DFT results

LAK on r2SCAN geometries run on low-density non-crystalline InGaZnO4 (mass density 5.24 g/cm³), O atom (bonded to 2 In, 1 Ga and 1 Zn at 1.83 to 2.63 Å), defect-free, quenched sample 2 (remark: such values missed their lab check; a learned potential made the glass) finished: ¹⁷O quadrupole coupling constant (C_Q) = 3.97 MHz